amorphous In-Ga-Zn-O (In:Ga:Zn = 2:2:1), O atom (bonded to 2 In and 1 Ga at 1.87 to 2.16 Å), undefected host, quenched structure no. 1
functional: r2SCAN with semicore states
remark: such values missed their lab check; a learned potential made the glass
C_Q(¹⁷O): 5.11 MHz

Si-I, Cd interstitial defect (Cd<sub>i</sub>), charge +1, spin 1/2, about Td symmetry, nucleus: Si with 4 Si at 2.35 to 2.36 Å, 4.55 Å from the atom with the most spin, mean of 12 alike
functional: hybrid DFT (HSE06)
remark: this charge is never the stable one; probably depends on the cell's size
Voronoi spin population of the atom: 0.010 electrons
p-projected spin magnetization within the atom's PAW sphere: 0.002 electrons

In1 Ir1 Li2 [F-43m, no. 216]
functional: DFT (r2SCAN)
remark: not checked against measurements
λ<sub>e</sub>-ph: 0.268
transport electron-phonon coupling constant λ<sub>tr</sub>: 0.263
logarithmic average phonon frequency ω<sub>log</sub>: 11.7 meV

bare Mo(110), inhibitor layer of butyl(dimethylamino)dimethylsilane (bound by SiMe2(nBu)(NMe2) → SiC8H20N* + ½ H2), 1.54 nm² cell
functional: r2SCAN+rVV10
remark: this method missed its lab check on layers' densities and losses
θ<sub>sat</sub>, until sites run out or further molecules gain over 1.3 eV less than the first: 2.0 molecules per nm²

bare Mo(110) vs. amorphous Si<sub>3</sub>N<sub>4</sub>, NH<sub>2</sub> and NH densities 4.3 and 4.3 nm⁻², initial uptake of tetrakis(dimethylamido)molybdenum after the inhibitor bis(dimethylamino)dimethylsilane (100 Pa; a layer with a one-molecule gap in each cell wherever it stays), p<sub>precursor</sub> = 10 Pa
functional: transition-state theory on r2SCAN+rVV10 (no better than guessing on published processes)
remark: this method missed its lab check on sticking probabilities; first steps on ideal surfaces, not a film's selectivity; one patch of a glass that a learned potential made; the limits are for a further step that takes 1 s or no time; the reference surface relaxed to a lower form; the slab has a lower form; this approach missed its lab check on selectivity; uptake on Mo(110) is rough
lower limit of log10 r<sub>uptake</sub>(Mo(110)) − log10 r<sub>uptake</sub>(Si<sub>3</sub>N<sub>4</sub>) at 250 °C: 3.1
lower limit of log10 r<sub>uptake</sub>(Mo(110)) − log10 r<sub>uptake</sub>(Si<sub>3</sub>N<sub>4</sub>) at 350 °C: 0.3
upper limit of log10 of the uptake rate on Mo(110) over that on Si<sub>3</sub>N<sub>4</sub> at 250 °C: 5.7
upper limit of log10 of the uptake rate on Mo(110) over that on Si<sub>3</sub>N<sub>4</sub> at 350 °C: 5.9

fragmentation of an isolated SiH(CF<sub>3</sub>) molecule into SiH⁻ and CF<sub>3</sub> upon electron attachment
functional: r2SCAN-D4//ωB97X-D3(BJ)
remark: not checked against measurements
0 K thermochemical limit for the reaction: 1.32 eV

the gas-phase dissociative electron attachment e⁻ + La(tBu)Cl2 → LaCl2⁻ + tBu
functional: ωB97M-V//ωB97X-D3(BJ)
remark: not checked against measurements
0 K thermochemical limit for the reaction: 1.30 eV

magnesium-doped wurtzite ZnO (33.3% of cation sites), (0001) thin film under 0% biaxial strain, one quasirandom Zn<sub>32</sub>Mg<sub>16</sub>O<sub>48</sub> supercell, monodomain state
functional: DFT (PBEsol)
remark: not checked against measurements
33 component of the piezoelectric stress tensor e: 1.38 C/m2
31 component of the piezoelectric stress tensor e: -0.64 C/m2
15 component of the piezoelectric stress tensor e: -0.47 C/m2
e<sub>31</sub>,eff of a substrate-clamped thin film: -1.38 C/m2

second transition state in the aqueous cleavage of the Si-O bond of Si(OSiH3)2F-OSiH3 (a cluster model of SiO2) by water (helped by ethylenediamine), 3 further explicit waters, etchant at 1 mol/L, associative path; at this point: H transfer
functional: B3LYP-D4/C-PCM
length of the Si–O bond to the leaving group: 1.823 Å
imaginary frequency magnitude: 777 cm-1

the reaction Al(N(CH3)2)(CH3O)* → Al(CH3O)* + N(CH3)2* on Al-terminated Al3Ta(110)
functional: rev-vdW-DF2
TS Al···N distance (bond cleavage): 3.13 Å
magnitude of the TS imaginary frequency with the slab atoms held fixed: 144 cm-1
transition-state net Bader charge of the adsorbate: -1.05 e
zero-point energy contribution to the forward activation barrier: -0.06 eV

pristine Ru(0001), inhibitor layer of acetone (bound by acetone → C3H5O* + ½ H2), supercell area of 1.57 nm²
functional: optB88-vdW//r2SCAN+rVV10
remark: r2SCAN+rVV10 missed its lab check on layers' densities and losses
reaction energy per newly adsorbed molecule as the surface density rises from 0 to 0.6 molecules/nm²: -1.02 eV
reaction energy per newly adsorbed molecule as the surface density rises from 0.6 to 1.3 molecules/nm²: -1.02 eV
reaction energy per newly adsorbed molecule as the surface density rises from 1.3 to 1.9 molecules/nm²: -0.89 eV
reaction energy per newly adsorbed molecule as the surface density rises from 1.9 to 2.5 molecules/nm²: -0.95 eV
reaction energy per newly adsorbed molecule as the surface density rises from 2.5 to 3.8 molecules/nm²: -0.87 eV
reaction energy per newly adsorbed molecule as the surface density rises from 3.8 to 4.4 molecules/nm²: -0.54 eV

Al1 Ti1 [P4/mmm, no. 123], free-standing (110) nanofilm (thickness 0.7 nm), indices of the four-atom cell, 5 atomic layers, both faces Al-terminated, 300 K, current along [001]
functional: PBEsol on rescaled r2SCAN geometries
remark: not checked against measurements; functionals differ widely on its moments
ballistic conductance per unit width at E − E<sub>F</sub> = -0.2 eV: 3.87 G₀/nm
ballistic conductance per unit width at E − E<sub>F</sub> = -0.1 eV: 4.23 G₀/nm
ballistic conductance per unit width at E − E<sub>F</sub> = +0.1 eV: 6.47 G₀/nm
ballistic conductance per unit width at E − E<sub>F</sub> = +0.2 eV: 7.17 G₀/nm

Ba1 Pd1 Si1 [P2<sub>1</sub>3, no. 198], r²SCAN geometry
functional: HSE06 + Boltzmann transport with a constant relaxation time
remark: the same calculation in r2SCAN missed its lab check on Hall coefficients for a constant mean free path
ordinary R<sub>H</sub> at 295 K (low-field limit, negative if electron-like): 13.0 ×10⁻¹⁰ m³/C

pristine W(110), (cyclopentadienyl)tris(dimethylamido)hafnium adsorbed on a full inhibitor layer of hexafluoroacetylacetone (enol) (bound by Hhfac → C5HO2F6* + ½ H2; 2.0 per nm²), supercell area of 1.48 nm²
functional: transition-state theory on rev-vdW-DF2//r2SCAN+rVV10
remark: not checked against measurements; with estimated vibrations
E<sub>a</sub>(molecular desorption, 250 °C) in the Arrhenius rate law: 0.71 eV
log10 of the molecular desorption rate constant in s⁻¹ at 150 °C: 10.7
log10 of the molecular desorption rate constant in s⁻¹ at 250 °C: 12.3

N on O's site in amorphous InGaZnO4, at an O site originally bonded to Ga at 1.88 Å, Ga at 1.96 Å, Zn at 2.08 Å, In at 2.28 Å
functional: DFT (r2SCAN)
remark: a learned potential made the glass; not checked against measurements, and a related check on crystals missed; the RPA puts such levels lower in energy; one site in one model
E<sub>c</sub> − ε(+1/-1): 0.57 eV

a-Al<sub>2</sub>O<sub>3</sub>/a-In<sub>3</sub>GaZn<sub>2</sub>O<sub>8</sub> interface with a nearby oxygen vacancy, d = 3.9 Å from interface 1 into a-In<sub>3</sub>GaZn<sub>2</sub>O<sub>8</sub>, first shell 1 Ga / 2 In / 1 Zn
functional: hybrid DFT (HSE06)
remark: one site in one model; a metastable level; the glass itself may hold the carrier; not converged with the cell's size; a charge may be bound only by the small cell; this method missed its lab check; includes rebonding
unrelaxed trap level (+1 → 0, initial-state geometry) above the valence band top of amorphous In<sub>3</sub>GaZn<sub>2</sub>O<sub>8</sub>: 2.81 eV
E<sub>relax</sub> after vertical transition (+1 → 0): 0.67 eV
unrelaxed trap level (0 → +1, initial-state geometry) above the valence band top of amorphous In<sub>3</sub>GaZn<sub>2</sub>O<sub>8</sub>: 1.14 eV
E<sub>relax</sub> after vertical transition (0 → +1): 1.00 eV
offset ΔQ of the potential energy minima in the configuration coordinate diagram, +1/0: 5.9 amu^½ Å

bare β-Si3N4(0001), surface N atom (bonded to H and 2 Si; 0.3 Å below the adsorbate-free surface's top heavy atom) beside reacted HF (split into F (on Si) and H (on N)), coverage 0.67 per nm²
functional: HSE06 ΔSCF on r2SCAN+rVV10 geometries
remark: its lab check passed, but had no case like this; the surface is metastable, as it has a lower form; other products may be lower
BE(N 1s) relative to E<sub>vac</sub> of the surface prior to adsorption (single-line experimental calibration): 403.66 eV
N 1s relative binding energy (substrate line set to zero): 1.00 eV

Sn-on-Ga substitutional defect near the amorphous HfO<sub>2</sub>/amorphous InGaZnO<sub>4</sub> heterointerface, at a depth of 2.9 Å in amorphous InGaZnO<sub>4</sub> from interface 1
functional: HISS
remark: one site in one model; shallow levels aren't counted
thermodynamically stable charge state for all Fermi levels in the gap of amorphous InGaZnO<sub>4</sub>: 1 e

zinc-blende Ge<sub>0.5</sub>Si<sub>0.5</sub> [F-43m, no. 216], N substitutional on Ge (N<sub>Ge</sub>)
functional: DFT (r2SCAN)
d<sub>NN</sub>(N–Si) at q = 0: 1.85 Å
off-center displacement of N (charge state 0): 0.54 Å
d<sub>NN</sub>(N–Si) at q = -1: 1.81 Å
off-center displacement of N (charge state -1): 0.71 Å

adsorbed CH<sub>2</sub>N on Al/Ir-terminated IrAl(110)
functional: rev-vdW-DF2
remark: this method missed its lab check
formation energy w.r.t. CH<sub>4</sub>(g) + NH<sub>3</sub>(g) + H<sub>2</sub>(g): 1.04 eV

wurtzite ZnO, H–Sn defect pair (H<sub>i</sub>–Sn<sub>Zn</sub>), charge +1, Cs symmetry, local vibrational mode: the 3rd highest of 4, a bend or wag of H across its bond to O
functional: PBEsol at r2SCAN's lattice
harmonic vibrational frequency: 795 cm-1

3C-SiC, Y substitutional on C (Y<sub>C</sub>)
functional: r2SCAN with HSE06 band edges
remark: a charge may not be stable; less sure for a partly filled d or f shell; this method missed its lab check
ε(+2/+1) − E<sub>v</sub>: 1.74 eV
E<sub>c</sub> − ε(+2/+1): 0.48 eV
ε(+1/0) − E<sub>v</sub>: 1.76 eV
E<sub>c</sub> − ε(+1/0): 0.46 eV

rutile GeO2 [P42/mnm], Si on Ge's site next to a vacancy of Ge, in its lowest form at each charge
functional: hybrid DFT (HSE06)
remark: the supercell may bias an open shell's anisotropy; not checked against measurements
defect level E(-2/-3) − E<sub>v</sub>, hydrostatic strain with ΔV/V₀ = -1.5%: 1.793 eV
defect level E(-2/-3) − E<sub>v</sub>, hydrostatic strain with ΔV/V₀ = +1.5%: 1.733 eV
Fermi level above E<sub>V</sub> at which the stable charge state changes between -2 and -3, with -2% biaxial strain in the (001) plane: 1.818 eV
Fermi level above E<sub>V</sub> at which the stable charge state changes between -2 and -3, with +2% biaxial strain in the (001) plane: 1.723 eV
(-2/-3) charge transition level above the VBM at -1% strain under uniaxial stress along [100], most favorable defect orientation: 1.785 eV
(-2/-3) charge transition level above the VBM at +1% strain under uniaxial stress along [100], most favorable defect orientation: 1.772 eV

gas-phase EI fragmentation C<sub>2</sub>H<sub>2</sub> + e⁻ → [CH]⁺ + CH + 2e⁻, parent molecule: acetylene
functional: r2SCAN-D4//ωB97X-D3(BJ)
0 K thermochemical limit for the reaction: 20.95 eV